First-principles data

Q: What does rVV10 give for a freestanding sheet of MnS<sub>6</sub>F<sub>2</sub> (C2/m) (1 ML) (remark: not the ground state)?
A: The largest spin moment on one atom is 4.287 μB.